DFT results

With vdW-DF2, we obtain for isopropanol adsorbed on clean Al(111) (associative (non-dissociative) adsorption at 0.91 nm⁻²) a length of the shortest adsorbate-to-surface O-Al bond of 2.10 Å.